RPBE predicts that the osmium vacancy at the silicon-terminated (111) face of OsSi in the CsCl structure (most stable bulk-truncated termination) (remark: not checked against measurements; this ideal face wouldn't be stable in equilibrium) has an effective formation energy (against the bulk, stoichiometric crystal at 300 °C) of 0.44 eV.
dielectric-dependent range-separated hybrid r²SCAN predicts that Au_Mo point defect in suspended monolayer 2H-MoS2 (remark: such values missed their lab check) has a transition level above valence band (0/-1) of 1.83 eV, a transition level below conduction band (0/-1) of 0.92 eV, a transition level relative to the vacuum level (0/-1) of -4.83 eV, a transition level above valence band (-1/-2) of 2.83 eV, a transition level below conduction band (-1/-2) of -0.07 eV and a transition level relative to the vacuum level (-1/-2) of -3.83 eV.
r²SCAN gives an O atom (bonded to 2 In and 2 Zn; 3.85 Å from the defect) at interstitial H (charge +1; as a hydroxyl; nearest metals Zn at 2.2 Å, Ga at 2.4 Å, In at 2.5 Å, In at 2.8 Å and In at 2.9 Å) in amorphous InGaZnO_x (In/Ga/Zn molar ratio 5/1/3) (remark: such values missed their lab check; a learned potential made the glass) a quadrupole coupling C_Q of ¹⁷O of 2.03 MHz and a field-gradient asymmetry η of 0.49.
DD-PBE0 on HSE06 geometries predicts that the complex formed by a F dopant on an O site and a F dopant on an O site (F_O–F_O) in low quartz (SiO2) (charge +1, spin 1/2, about C1 symmetry, nucleus: O with 2 Si at 1.59 to 1.63 Å, 1.59 Å from the atom with the most spin, the lower in isotropic coupling's size of 2 such) (remark: this charge is never the stable one) has an isotropic ¹⁷O hyperfine coupling a of -39.7 MHz, an axial ¹⁷O hyperfine coupling b (A∥ = a + 2b) of -7.85 MHz, a quadrupole coupling eQVzz/h of ¹⁷O of -5.73 MHz and a net spin on the atom (in its Voronoi cell) of 0.046 electrons.
PBEsol on HSE06 geometries gives the complex formed by the O vacancy and the H interstitial (V_O–H_i) in zircon-type HfSiO4 (charge -2, spin 1/2, about C1 symmetry, nucleus: H with 2 Hf at 1.86 to 2.02 Å, 1 Si at 2.01 Å and 1 O at 2.11 Å, part of the defect, 1.86 Å from the atom with the most spin) an isotropic ¹H hyperfine coupling a of -8.03 MHz, an axial ¹H hyperfine coupling b (A∥ = a + 2b) of -5.40 MHz and a net spin on the atom (in its Voronoi cell) of 0.114 electrons.
r²SCAN+rVV10 on rescaled rev-vdW-DF2 geometries gives Al in place of one Rh atom in the top plane of the stepped Rh(211) surface (remark: the same calculation in rev-vdW-DF2 missed its lab check on pure metals; the slab may have a lower magnetic state) a substitution energy (Al taken from solid Al, Rh returned to solid Rh) of -2.38 eV and a segregation energy (from the like site 4.5 Å deep, negative if this site is favored) of -0.63 eV.
HISS gives a substitutional Fe dopant (Fe_Si) in Si (total magnetization (μB): 4 for q = 0, 5 for q = -1) (remark: the spin is unsure) a mass-weighted displacement ΔQ between the charge states (0/-1) of 0.91 amu^½ Å and a largest displacement of an atom between the charge states (0/-1) of 0.06 Å.
rev-vdW-DF2 predicts that Al(EtCp)I2 adsorbed on Al/Ir-terminated IrAl(110) (remark: this method missed its lab check on binding energies) has a harmonic free energy of adsorption at 10 Pa (200 °C) of -2.12 eV, a harmonic free energy of adsorption at 10 Pa (300 °C) of -1.79 eV and a harmonic free energy of adsorption at 10 Pa (400 °C) of -1.47 eV.
scalar-relativistic LDA predicts that an isolated Li⁰–Ag⁰ atom pair (zero of energy at infinitely separated atoms, lowest electronic state obtained) (remark: not checked against measurements) has an interaction energy (0.35 Å apart) of 830.4 eV, an interaction energy (0.4 Å apart) of 582.0 eV, an interaction energy (0.45 Å apart) of 418.2 eV, an interaction energy (0.5 Å apart) of 308.0 eV, an interaction energy (0.6 Å apart) of 177.8 eV and an interaction energy (0.7 Å apart) of 108.1 eV.
optB88-vdW//rev-vdW-DF2 gives nitrogen adatom layer on the aluminum-terminated Al3Ti(110) surface (A = 1.4 nm²) (remark: not checked against measurements) a mean formation energy per adsorbate (0.7 per nm², against N2(g)) of -1.47 eV.
r²SCAN ΔSCF predicts that a Ga atom (with a share of the trapped electrons; neighbours O at 1.81, 1.84, 1.84 and 1.93 Å; nearest metal In at 3.00 Å; 2.29 Å from the defect) at an O vacancy (charge 0; the missing O was bonded to 1 In, 1 Ga and 2 Zn; nearest metals In at 1.6 Å, Zn at 1.8 Å, Ga at 2.3 Å, Zn at 2.8 Å and Ga at 3.4 Å) in amorphous InGaZnO4 (cooled at 270 K/ps) (remark: not checked against measurements; a learned potential made the glass) has a core-level Ga 2p binding-energy shift (relative to its element's mean in the defect-free film) of 0.00 eV.
DD-RSH-CAM predicts that a Mg dopant on a Ca site (Mg_Ca) in α-CaF2 (remark: this charge state isn't settled) has a distance from the Mg atom to its nearest neighbour, F (charge +2) of 1.92 Å, a displacement of the Mg atom from the lattice site (charge +2) of 0.60 Å, a distance from the Mg atom to its nearest neighbour, F (charge +1) of 2.01 Å, a displacement of the Mg atom from the lattice site (charge +1) of 0.36 Å, a distance from the Mg atom to its nearest neighbour, F (charge 0) of 2.07 Å and a displacement of the Mg atom from the lattice site (charge 0) of 0.04 Å.
r²SCAN-D4//ωB97X-D3(BJ) gives the gas-phase dissociative electron attachment e⁻ + SiMe3(NEt2) → SiMe2(NEt2)⁻ + CH3 (remark: not checked against measurements) a thermochemical threshold energy at 0 K of 2.83 eV.
PBEsol ΔSCF on r²SCAN geometries gives an O atom (bonded to 2 W at 2.15 to 2.16 Å and 2 Hf at 2.21 to 2.35 Å; 1.6 Å into the amorphous HfO2 from the electrode's outer plane) in a stack of amorphous HfO2 capacitor with W(110) electrodes and 6.2 excess O atoms per nm² (remark: atoms' shifts narrowly missed their lab check; one small model of the interface; the stack has a lower, rebuilt form; the oxide's binding energies are probably too high) a core-level O 1s binding energy (from the Fermi level, calibrated to one measured line) of 530.94 eV.
r²SCAN-D4//ωB97X-D3(BJ) predicts that the gas-phase dissociative ionization e⁻ + Ir(EtCp)(C2H4)2 → Ir(EtCp)(C2H4) + C2H4⁺ + 2 e⁻ (remark: not checked against measurements) has a thermochemical threshold energy at 0 K of 12.32 eV.
HSE predicts that interstitial O in a non-crystalline In-Ga-Zn mixed oxide (In:Ga:Zn = 1:1:2 by moles of metal) (at a site where it rests at charge 0 as a peroxide ion, with O bonded to Ga at 1.90 Å, In at 2.47 Å, and O bonded to Ga at 1.89 Å, Zn at 2.03 Å, Fermi level at the conduction band minimum, against ½O2) (remark: a learned potential made the glass; not checked against measurements, and a related check on crystals missed; a single hole may be bound too weakly; one site in one model; a lower form of another sort isn't counted) has a formation energy (charge -1) of 1.06 eV.